| Crystal | Space group | System | Method | (+/−) defect level above the top of the valence band [eV] | (+/−) defect level below the bottom of the conduction band [eV] | (−/2−) defect level above the top of the valence band [eV] | (−/2−) defect level below the bottom of the conduction band [eV] | (2−/3−) defect level above the top of the valence band [eV] | (2−/3−) defect level below the bottom of the conduction band [eV] |
|---|---|---|---|---|---|---|---|---|---|
| Ca$_2$P$_2$S$_6$ | P2$_1$/c | phosphorus monovacancy | r2SCAN with HSE06 band edges | 2.30 | 1.93 | 2.95 | 1.27 | 3.12 | 1.10 |